GeIrPtSi (space group No. 31) by PET-OMAD-S (machine-learned potential) => atomic volume 15.1 Å³/atom
Fe2CoNi (space group Pmmm) by EAM (force field) => shear modulus (VRH average) 46.17 GPa, Young's modulus E in the Hill approximation 124.8 GPa, Poisson's ratio ν_H in the Hill approximation 0.352, longitudinal sound speed in the polycrystalline material 4.910 km/s, v_t (polycrystal) 2.348 km/s, Debye temperature from elastic constants 349.6 K
Mo6AlPt (space group Pm-3) by PET-OMat-S (machine-learned potential) => atomic volume 15.5 Å³/atom
Ba2LaNbO6 (space group C2/m), (010) surface, 12.3 Å film by PBE => IP 4.97 eV
Mg3CdZn4O8 (space group R-3m) by PBEsol => atomic volume 10.1 Å³/atom
CdPtSb3 (space group No. 107), free-standing 2D crystal, 2 layers thick by PBE => DOS within ~0.2 eV of E_F 0.509 states/eV per atom
C4HfNbTa2 (space group No. 12), (010) facet, thickness t = 6.3 Å by PBEsol => DOS within ~0.2 eV of E_F 0.427 states/eV per atom
MgO4Zn3 (space group No. 8), (010) facet, thickness t = 8.1 Å by PBEsol => surface energy γ 1.15 J m-2